rhombohedral LaAlO3 in R-3c, temperature: 400, grain: 20 by Boltzmann equation in r2SCAN → mean lattice thermal conductivity at 400 K by the Boltzmann equation in r2SCAN 7.73 W/(m K), lattice thermal conductivity in its worst direction at 400 K by the Boltzmann equation in r2SCAN 7.27 W/(m K), ratio of the best direction's lattice thermal conductivity to the worst's at 400 K by the Boltzmann equation in r2SCAN 1.19, mean width of the phonons, as a share of their frequency, at 400 K by the Boltzmann equation in r2SCAN 2.9 %, share of the lattice thermal conductivity that is tunnelling between modes at 400 K by the Boltzmann equation in r2SCAN 11 %, mean lattice thermal conductivity in grains of 20 nm at 400 K by the Boltzmann equation in r2SCAN 5.88 W/(m K)